First-principles data

compound	space group	theory	remark	result
Al1 In1 P1 Sb1	No. 160	PBE	-	crystallographic density Dx 4.339 g/cm3; avg. NN distance rNN 2.509 Å; cell length a 4.312 Å; cell parameter along the c axis 20.99 Å; average Al-site bond length (4 nearest neighbors) 2.590 Å
Ag12 Au1 In3	No. 47	LAK	doubtful: it includes the strain energy of another functional's geometry	formation energy per atom 0.03 eV atom⁻¹